## Al [Fm-3m], complex of substitutional Si_Al with off-centre F_Al, 108-site supercell, 2.59 Å apart, on lattice sites 2.82 Å apart, sharing no host neighbours, F beside 2 Al
r2SCAN results
nearest F–Al separation: 1.85 Å
F off-site displacement: 1.42 Å